DFT results

PBEsol on HSE06 geometries predicts that a nitrogen-on-boron antisite defect in h-boron nitride (space group P63/mmc, no. 194) (at the measured lattice, charge -1, spin 1/2, about Cs symmetry, nucleus: B with 3 N at 1.42 to 1.45 Å, 5.25 Å from the atom with the most spin, mean of 2 alike) (remark: a lower, rearranged state exists) has an isotropic component of the boron-11 hyperfine interaction of 1.31 MHz, an A_dip(¹¹B) (A∥ = A_iso + 2A_dip) of 0.32 MHz, a ¹¹B nuclear quadrupole coupling eQV_zz/h of 3.42 MHz and a Voronoi spin population of the atom of 0.004 electrons. r2SCAN on HSE06 geometries gives the nitrogen–boron complex (N_{i}–B_{Al}) in wurtzite aluminium nitride (space group P63mc, no. 186) (charge +2, spin 1/2, about Cs symmetry, nucleus: B with 3 N at 1.45 to 1.47 Å, part of the defect, 1.45 Å from the atom with the most spin) (remark: in a test radical the isotropic part was over 25% off the all-electron value) an isotropic component of the boron-11 hyperfine interaction of -24.0 MHz and an A_dip(¹¹B) (A∥ = A_iso + 2A_dip) of 2.19 MHz.